Simulation summary

DD-r²SCAN run on cubic GaAs, Ti interstitial, in its lowest form at each charge finished: lowest principal value of the elastic dipole tensor for q = +2, EF = E_VBM (positive = expansive) = 7.2 eV, intermediate principal value of the elastic dipole tensor (positive = expansive) for charge state +2, Fermi level at the VBM = 7.2 eV, largest elastic dipole eigenvalue at charge +2, Fermi energy at the valence-band maximum (positive if the lattice expands) = 8.1 eV
r²SCAN ΔSCF on r²SCAN+rVV10 geometries run on bare, unpassivated NiSi(010) (space group No. 62, Pnma setting, b shortest), surface Ni atom (bonded to 4 Si, and to Cl of the adsorbate; 0.3 Å above the adsorbate-free surface's top heavy atom; one of 2 alike) beside reacted SnCl4 (split into Cl2Sn (on Ni and Si) and 2 × Cl (on Si)), coverage 0.89 per nm² (remark: its lab check passed, but had no case like this; the thin slab distorts; the surface is metastable, as it has a lower form; other products may be lower) finished: Ni 2p3/2 BE shift from the substrate signal = -0.91 eV, initial-state Ni 2p3/2 chemical shift referenced to the substrate signal = -0.88 eV, final-state contribution to the Ni 2p3/2 core-level shift relative to the substrate peak = -0.03 eV